Calculated properties

We ran VASP (PBEsol with hybrid band edges) on Cu2O, doped with 10^18.5 cm⁻³ N, grown at 900 °C with anion share 1 and found that its acceptor ionization energy is 0.512 eV.
When GeO2 doped to 10^15.6 cm⁻³ with aluminum and grown at 900 °C in 10^0 bar of hydrogen with the anion chemical potential a fraction 1 of the way from the anion-poor to the anion-rich limit is calculated with VASP (PBEsol with hybrid band edges) (remark: hydrogen from H2 or its compound with the anion, whichever gives it the lower chemical potential), the acceptor ionization energy is 0.313 eV.
We ran VASP (PBEsol with hybrid band edges) on ZnO, doped with 10^19.3 cm⁻³ Li, grown at 1300 °C with anion share 0.9 and 10^0 bar of hydrogen, annealed at 750 °C (remark: hydrogen from H2 or its compound with the anion, whichever gives it the lower chemical potential) and found that its acceptor ionization energy is 0.400 eV.
When the 4H polytype of SiC containing 10^19.3 Mg dopant atoms/cm³ after growth at 1950 °C in a 10^−1 bar hydrogen ambient with anion share 1 is calculated with HSE06 with charged-cell correction (remark: hydrogen from H2 or its compound with the anion, whichever gives it the lower chemical potential), the acceptor ionization energy is 0.396 eV.
We ran HSE (25% exact exchange in Si, 33% in Ge) on 10^19.3 cm⁻³ B-doped Si after growth at 1200 °C in 10^0 bar of hydrogen followed by an anneal at 600 °C and found that its acceptor ionization energy is 0.0283 eV.
When c-GaN with 10^16.5 cm⁻³ of Mg incorporated during growth (1150 °C, anion share 1, 10^−1 bar hydrogen) and a subsequent anneal at 800 °C is calculated with VASP (PBEsol with hybrid band edges) (remark: hydrogen from H2 or its compound with the anion, whichever gives it the lower chemical potential), the acceptor ionization energy is 0.127 eV.
When SiC (polytype 4H, dopant Al, dopant concentration 10^20.25/cm³, growth temp. 2100 °C, anion share 1) is calculated with HSE06 with charged-cell correction, the acceptor ionization energy is 0.213 eV.
When GaSb with Zn impurities at 10^20.53 cm⁻³, grown at 700 °C under conditions corresponding to 0.8 on a scale from anion-poor (0) to anion-rich (1) is calculated with HSE (33% exact exchange) with PBEsol spin-orbit shift, the acceptor ionization energy is 0.0106 eV.
We ran HSE06 with charged-cell correction on aluminum-doped 4H-SiC with a doping concentration of 10^17.6 cm⁻³, annealed at 1200 °C after growth at 1400 °C, an anion share of 1 and a hydrogen pressure of 10^−1 bar (remark: hydrogen from H2 or its compound with the anion, whichever gives it the lower chemical potential) and found that its acceptor ionization energy is 0.213 eV.
We ran VASP (PBEsol with hybrid band edges) on magnesium-doped CuGaO2 with a dopant concentration of 10^20.7 cm⁻³, annealed at 400 °C after growth at 1100 °C, an anion share of 1, a copper share of 0.5 and a hydrogen partial pressure of 10^−2 bar (remark: hydrogen from H2 or its compound with the anion, whichever gives it the lower chemical potential) and found that its acceptor ionization energy is 0.452 eV.
When CuScO2 grown at 1100 °C (anion share 1, Cu share 1) with Zn at a doping level of 10^17.6 cm⁻³ is calculated with VASP (PBEsol with hybrid band edges), the acceptor ionization energy is 0.256 eV.
When SnS with Ag impurities at 10^20.3 cm⁻³, grown at 700 °C under conditions corresponding to 1 on a scale from anion-poor (0) to anion-rich (1) is calculated with HSE (33% exact exchange), the acceptor ionization energy is 0.00141 eV.